amorphous HfO2 with 6.7 OH per nm², inhibitor layer of tris(dimethylamino)(methyl)silane (bound by SiMe(NMe2)3 + H* → SiC5H15N2* + C2H7N), 1.19 nm² cell, 0.8 molecules per nm²; r2SCAN+rVV10 (remark: one patch of a glass that a learned potential made; this layer may not form); highest occupied Kohn-Sham eigenvalue of the slab, measured from the vacuum level: -5.26 eV; lowest unoccupied level of the slab relative to vacuum: -0.94 eV
clean (100) surface of TiN, reaction Hf(NEtMe)4 → C12H31HfN4* + H* (by C-H scission, with the H going to the surface's N; Hf(NEtMe)4 = tetrakis(ethylmethylamido)hafnium), 1.16 nm² cell; r2SCAN+rVV10 (remark: not checked against measurements); ΔE_rxn (separated reactants → adsorbed products): -1.78 eV
α-quartz silicon(IV) oxide (P3221, #154), Cu-on-Si substitution (Cu_Si), charge 0, spin 3/2, about C2 symmetry, nucleus: O with 1 Si at 1.63 Å and 1 Cu at 1.79 Å, 1.79 Å from the atom with the most spin, mean of 2 alike; r2SCAN on HSE06 geometries; nuclear quadrupole coupling constant of ¹⁷O: -5.95 MHz; N↑ − N↓ in the atom's Voronoi cell: 0.409 electrons
clean (110) surface of molybdenum, reaction MoCl5 → MoCl4* + Cl* at a full inhibitor layer of isopropanol (bound by iPrOH → C3H7O* + ½ H2; 3.9 per nm²), less one molecule per cell,, 1.54 nm² cell; rev-vdW-DF2//r2SCAN+rVV10 (remark: not checked against measurements; other bonds change too; the inhibitors move aside, over an unknown barrier); ΔE_rxn (separated reactants → adsorbed products): -6.17 eV
reduced-density amorphous InGaZnO4 (ρ = 4.75 g cm⁻³), O atom (bonded to 2 In, 1 Ga and 1 Zn; 3.72 Å from the defect) at interstitial H (charge -1; as H on metal; nearest metals Ga at 1.6 Å, Ga at 2.0 Å, Ga at 2.8 Å, Zn at 3.3 Å and In at 3.4 Å); HSE06 on r2SCAN geometries (remark: such values missed their lab check; a learned potential made the glass; usually not the lowest form at this charge); nuclear quadrupole coupling constant C_Q of ¹⁷O: 1.28 MHz
wolfram (Im-3m, #229), Pb substituting for W at the unstable stacking fault for 1/2[11-1] slip on (112); RPBE on r2SCAN geometries (remark: not checked against measurements); ΔE_seg (site adjacent to the fault plane, nearest position, negative = segregation favored): -1.409 eV
second transition state in the aqueous cleavage of the Si-O bond of Si(OH)3-OSiH3 (a cluster model of SiO2) by acid hydrolysis with H3O⁺, 1 further explicit water, etchant at 1 mol/L, associative path; at this point: Si-O breaks and H transfer; ωB97M-V/SMD//B3LYP-D4; Si-O Wiberg bond order (bond to the leaving group): 0.20; partial charge on the central Si from IAO population analysis: 1.93 e; intrinsic atomic orbital (IAO) charge of the departing oxygen: -0.84 e
bare amorphous Al2O3, ligand transfer O* + NbF5 → O-NbF4* + F*, which hands F to a top Al atom (originally bonded to 3 O), 1.11 nm² cell; rev-vdW-DF2//r2SCAN+rVV10 (remark: not checked against measurements; a higher saddle may lie on the way; a ligand has nearly transferred in the adsorbed state; one patch of a glass that a learned potential made; other bonds change too); barrier height measured from the adsorbed state: 0.41 eV; largest cumulative energy rise between any state and a later one on the reaction pathway: 0.41 eV
the gas-phase reaction Al(CH3CH(CH3)O)Cl2 → AlHCl2 + CH3C(CH3)O; PBE0-D3(BJ); magnitude of the imaginary vibrational wavenumber at the saddle point: 366 cm^-1; d_TS(C-H), breaking bond: 1.954 angstrom; d_TS(Al-O), breaking bond: 1.845 angstrom; forming Al-H bond distance at the TS: 1.643 angstrom
gaseous AlCl, 10 Pa in 100 Pa of N2; unimolecular rate theory on r2SCAN-D4//PBE0-D3(BJ) (remark: the same calculation in ωB97M-V missed its lab check on main-group rates); upper-limit log10 k_tot (k_tot in s⁻¹), single-step unimolecular dissociation, all channels, 100 °C: -62.7; upper-limit log10 k_tot (k_tot in s⁻¹), single-step unimolecular dissociation, all channels, 200 °C: -48.0; upper-limit log10 k_tot (k_tot in s⁻¹), single-step unimolecular dissociation, all channels, 300 °C: -38.5; upper-limit log10 k_tot (k_tot in s⁻¹), single-step unimolecular dissociation, all channels, 400 °C: -31.8
star-C4 adsorbed on Si-terminated C54-TiSi2(111), star-C4: three bare carbon atoms around a fourth; rev-vdW-DF2 (remark: this method missed its lab check); formation energy w.r.t. CH4(g) + H2(g): 6.53 eV
titanium trialuminide (I4/mmm, #139), Sn diffusion by exchange with a vacancy, on Al's site, paired with a vacancy of Al; r2SCAN meta-GGA; net atomic charge of Sn from Bader analysis, lowest-energy state: -1.49 e; local magnetic moment on Sn in the most stable configuration: 0.0 Bohr magnetons; relaxation volume Ω_rel of the lowest-energy state: 4.2 Å3; nearest tin-aluminum separation in the lowest-energy state: 2.75 angstrom; nearest tin-titanium separation in the lowest-energy state: 2.86 angstrom